DFT results

2H-WSe2 [P63/mmc], neutral W vacancy, 24-atom cell | LDA (remark: doubtful) | net spin moment of the cell 0.003 μB
InAl$_5$P$_6$ [P3m1], neutral vacant P site (site 2 of 6), 48-atom cell | RPBE (remark: doubtful: the moment doesn't fit the electron count, so bands are partly filled on this k-mesh) | net spin moment of the cell 0.556 μB | largest spin moment on one atom 0.036 μB
CaCuF4 [I4/mcm], S substituting for F, 1 in 16 | PBE | net spin moment of the cell 3 μB | largest spin moment on one atom 0.703 μB
NaBeSb [P63/mmc], Al substituting for Be, under -1.6% of biaxial strain in the (0001) plane, 1 in 8 | PBEsol+D3 (remark: doubtful) | net spin moment of the cell 0.491 μB | largest spin moment on one atom 0.037 μB
In3GaSe2S2 [R3m], Bi substituting for Se (site 1 of 2), 1 in 8 | LDA (remark: doubtful: the moment doesn't fit the electron count, so bands are partly filled on this k-mesh) | net spin moment of the cell 0.554 μB | largest spin moment on one atom 0.264 μB
Li$_2$CoCl$_4$ [Cmmm], Sb dopant on a Co site, 1 in 4 | r²SCAN | net spin moment of the cell 8 μB | largest spin moment on one atom 2.409 μB
half-Heusler ZrCoSb [F-43m], Pb substituting for Sb, 1 in 8 | r²SCAN (remark: doubtful: the moment doesn't fit the electron count, so bands are partly filled on this k-mesh) | net spin moment of the cell 0.743 μB | largest spin moment on one atom 0.093 μB
CrOCl (chromium(III) oxide chloride), Fe dopant on a Cr site in a sheet, 1 in 8 | r²SCAN | net spin moment of the cell 26 μB | largest spin moment on one atom 3.864 μB
monoclinic zirconium oxide [P2$_1$/c], Nb dopant on a Zr site, 12.5% Nb | PBE | net spin moment of the cell 1 μB
ordered Mg$_{0.5}$Zn$_{0.5}$O [P3m1], Cu dopant on a Mg site (site 1 of 3), 1 in 9 | PBE | net spin moment of the cell 1 μB | largest spin moment on one atom 0.744 μB
ordered W$_{0.5}$Mo$_{0.5}$Se$_{1.5}$Te$_{0.5}$ [P3m1], P dopant on a Te site (next to 3 W), 16.7% P | PBE (remark: doubtful) | net spin moment of the cell 0.001 μB | largest spin moment on one atom 0.001 μB
ordered Cs$_{0.75}$Rb$_{0.25}$F [Pm-3m], neutral vacant F site (next to 6 Cs), 32-atom cell | PBEsol | net spin moment of the cell 0.964 μB | largest spin moment on one atom 0.017 μB
ordered Ga$_{0.25}$Al$_{0.75}$As$_{0.5}$Sb$_{0.25}$P$_{0.25}$ [Pm], neutral interstitial As, 32-atom cell | LDA (remark: doubtful) | net spin moment of the cell 0.331 μB | largest spin moment on one atom 0.157 μB
CdZn$_5$STe$_5$ [P3m1], In dopant on a Cd site, 1 in 4 | LDA (remark: doubtful: the moment doesn't fit the electron count, so bands are partly filled on this k-mesh) | net spin moment of the cell 0.553 μB | largest spin moment on one atom 0.153 μB
LiInO$_2$ (lithium indate) [P4/nmm], neutral vacant In site, under +1.5% of biaxial strain in the (001) plane (on the ordered crystal's own axes), 32-atom cell | PBE+D3(BJ) | net spin moment of the cell 2.999 μB | largest spin moment on one atom 0.821 μB
ordered In$_{0.5}$Ga$_{0.5}$N [P-4m2], neutral vacant In site, under -0.5% of biaxial strain in the (001) plane (on the ordered crystal's own axes), 32-atom cell | PBE | net spin moment of the cell 3 μB | largest spin moment on one atom 0.227 μB
ferroelectric LN [R3c], neutral vacant Nb site, 40-atom cell | PBEsol | net spin moment of the cell 5 μB | largest spin moment on one atom 0.818 μB
GeHfO4 [P63mc], Bi substituting for Ge, 1 in 6 | rSCAN | net spin moment of the cell 1 μB | largest spin moment on one atom 0.229 μB
YSc$_2$InN$_4$ [P2/m], neutral vacant In site, 32-atom cell | PBE (remark: doubtful: the moment doesn't fit the electron count, so bands are partly filled on this k-mesh) | net spin moment of the cell 2.108 μB | largest spin moment on one atom 0.279 μB
Ba$_2$CuScO$_4$ [P4/mmm], neutral interstitial Sc, 32-atom cell | PBE | net spin moment of the cell 1 μB | largest spin moment on one atom 0.404 μB
GeBi$_3$SbTe$_7$ [P3m1], neutral Bi antisite on the Te site (site 2 of 7), 36-atom cell | r2SCAN+rVV10 (remark: doubtful: the moment doesn't fit the electron count, so bands are partly filled on this k-mesh) | net spin moment of the cell 0.557 μB | largest spin moment on one atom 0.079 μB
ordered AlP$_{0.6}$As$_{0.4}$ [R3m], Sn dopant on an As site (site 1 of 2), 1 in 6 | r2SCAN+rVV10 (remark: doubtful: the moment doesn't fit the electron count, so bands are partly filled on this k-mesh) | net spin moment of the cell 0.555 μB | largest spin moment on one atom 0.186 μB
CdS [P-3m1], Sb substituting for Cd, 1 in 18 | PBE+D3(BJ) (remark: doubtful) | net spin moment of the cell 0.001 μB | largest spin moment on one atom 0.000 μB
TiSi$_3$O$_8$ [Immm], As dopant on an O site (site 2 of 3), 1 in 24 | r2SCAN+rVV10 | net spin moment of the cell 1 μB | largest spin moment on one atom 0.412 μB
LiNbO3-type manganese(II) titanate, Ni dopant on a Mn site, 1 in 8 | r²SCAN | net spin moment of the cell 3.001 μB | largest spin moment on one atom 4.351 μB
Hf$_3$N$_4$ (trihafnium tetranitride) [I4$_1$/amd], In dopant on a Hf site (4-fold site), 1 in 12 | LAK (remark: doubtful: the moment doesn't fit the electron count, so bands are partly filled on this k-mesh) | net spin moment of the cell 0.878 μB | largest spin moment on one atom 0.063 μB
Hf2SSe3 [P3m1], Bi substituting for S, 1 in 4 | PBE+D3(BJ) (remark: doubtful) | net spin moment of the cell 0.445 μB | largest spin moment on one atom 0.087 μB
rock-salt sodium bromide, Hg dopant on a Na site, 1 in 16 | PBE+D3(BJ) | net spin moment of the cell 0.950 μB | largest spin moment on one atom 0.401 μB
beta-Si3N4 [P63/m], neutral Si vacancy, 28-atom cell | r2SCAN+D4 | net spin moment of the cell 4 μB | largest spin moment on one atom 0.695 μB
ordered InTe$_{0.25}$Se$_{0.5}$S$_{0.25}$ [P3m1], neutral vacant In site (site 1 of 4), 32-atom cell | PBE+D3(BJ) (remark: doubtful: the moment doesn't fit the electron count, so bands are partly filled on this k-mesh) | net spin moment of the cell 0.577 μB | largest spin moment on one atom 0.036 μB
ordered In$_{0.75}$Ga$_{0.25}$Te$_{0.5}$Se$_{0.5}$ [P3m1], Cl dopant on a Se site (next to 3 Ga), 1 in 8 | PBE+D3(BJ) (remark: doubtful) | net spin moment of the cell 0.110 μB | largest spin moment on one atom 0.009 μB
cinnabar (mercuric sulfide), Sb dopant on a S site, 1 in 12 | PBEsol+D3 | net spin moment of the cell 0.994 μB | largest spin moment on one atom 0.228 μB